Simulation summary

Calculations on the band of the O-H stretch of weakly hydrogen-bonded OH bonded to Si (the higher in wavenumber of 2 such; 2 modes per cell) at the reacting site before the step O-H* + HfCp2Me2 → O-Hf(C5H5)2Me* + CH4 on α-cristobalite SiO2(101) with 4.9 single silanols per nm² (1.6 nm² cell) with r²SCAN+rVV10 (remark: not checked against measurements) yield an integrated IR absorption intensity per cell, polarised along the surface normal of 8.4 km/mol.